triclinic Ag2 Ba1 S2 Se1 Sn1 Te1 (P1) was studied in GGA-PBEsol, where its mean distance from S to its 2 nearest neighbours equals 2.454 Å.

Within HSE06+D3, monoclinic ordered P2Se1.5S1.5 (P21) is found to have a mean distance from S to its 2 nearest neighbours of 2.120 Å and a mean distance from Se to its 2 nearest neighbours of 2.273 Å.